crystal; space group; theory; remark; ΔEf [eV per atom]
Al4BAs3Sb2; Cm, no. 8; DFT-PBEsol; -; -0.15
ZnRbP; P63/mmc, no. 194; DFT-r2SCAN; -; -0.55
SnCs2P2; Ibam, no. 72; DFT-PBEsol; -; -0.41
Ga2InSi; Pmmm, no. 47; optB88-vdW; doubtful: it includes the strain energy of another functional's geometry; 0.25
SnAlRe; P4/nmm, no. 129; WC; doubtful: it includes the strain energy of another functional's geometry; 0.01
BiIn2SbTe6; Pm; r2SCAN+D3(BJ); -; -0.29
ZrTiSe4; P-3m1, no. 164; DFT-r2SCAN; doubtful: it includes the strain energy of another functional's geometry; -1.42
HgZn3S4; P-43m, no. 215; DFT-r2SCAN; -; -0.79